First-principles data

With DFT-HSE06, we obtain for Al3 As5 B1 Ga1 (No. 160) (-0.75% biaxial strain in the (0001) plane) (remark: without LO-TO splitting) a highest optical phonon frequency at Γ of 647 cm-1.
With PBEsol+D3(BJ), we obtain for Al2 As6 Ga1 In3 (No. 115) a computed energy band gap of 0.33 eV.